First-principles data

We ran MACE-MPA-0 (machine-learned potential) on a Zr-for-Ti substitution (Zr_Ti) (next to 2 Ge, 2 Mo, 3 Si and 4 Ti) in Ti5Mo5Ge3Si3 [Cm, #8] (1 in every 10 substituted) and found that its substitution energy is 0.04 eV.
When La2CuNiRu2Ge4 [C222, #21] is calculated with SevenNet-0 (machine-learned potential), the bulk modulus is 106 GPa.
When B substituting for C in RbCrC2O6 [R-3] (1 in 8) is calculated with DFT-PBEsol, the net spin moment of the cell is 11 μB and the largest spin moment on one atom is 2.520 μB.
We ran MACE-MPA-0+D3(BJ) (machine-learned potential) on Ca3Ag3As2P [P-62m] and found that its elastic Debye temperature is 331.5 K.
When a thin film exposing the (100) face of BaMgAu2Zn (ca. 9 Å thick, outermost gold exchanged for cadmium) is calculated with WC, the work function is 2.52 eV.
When Zr3Ti3GaSb2 [P-62m, #189] is calculated with DFT-PBEsol, the density of states within about 0.4 eV of the Fermi level is 0.600 states/eV per atom.
We ran r²SCAN+D3(BJ)-ATM on a Ti6CN2O3(100) slab [C2/m, #12] (6.4 Å slab) and found that its surface energy is 1.74 J/m².
We ran DFT-HSE06 on a CaRhSiN(100) slab [P4/nmm, #129] (5.8 Å slab) and found that its theoretical band gap is 0.00 eV.
When As substituting for P in Ba3P2O8 [R-3m] (1 in 8) is calculated with DD-r²SCANH, the theoretical widest gap near the Fermi level is 8.879 eV and the theoretical gap between filled and empty levels is 8.879 eV.
When a TiNb2Ru6Al3(001) slab [Immm, #71] (19.4 Å slab) is calculated with DFT-HSE06, the theoretical band gap is 0.00 eV.
We ran DFT-HSE06 on Ba substituting for Ca in CaF2 [Pnma] (12.5% Ba) and found that its lattice constant a is 6.108 Å, its lattice constant b is 3.696 Å, its lattice constant c is 7.110 Å, its mean distance from the doped site to its 7 nearest neighbours is 2.592 Å and its change in volume per atom is 6.396 %.
When a Na-for-Rb substitution (Na_Rb) in Rb2LiCrBr6 [P-3m1, #164] (1 in every 6 substituted) is calculated with DFT-PBEsol, the net spin moment of the cell is 9 μB and the largest spin moment on one atom is 2.854 μB.
We ran DFT-r2SCAN on a neutral Ru-on-V antisite in Sc4VRu5 [P4/mmm] (40-atom cell, from the pure elements) and found that its defect formation energy is 1.85 eV.
We ran DFT-HSE06 on a Cd-for-Mg substitution (Cd_Mg) (next to 12 Cu and 4 Mg) in SrMg3Cu8 [P3m1, #156] (1 in every 9 substituted) and found that its substitution energy is 0.20 eV.
We ran GLLB-SC on gallium fluoride [R-3m, #166] and found that its mean electron mass is 0.47 electron masses.
When TaRu2Fe [Fm-3m, #225] is calculated with DFT-r2SCAN, the spin polarisation near the Fermi level is -32.23 % and the largest spin moment on one atom is 3.429 μB.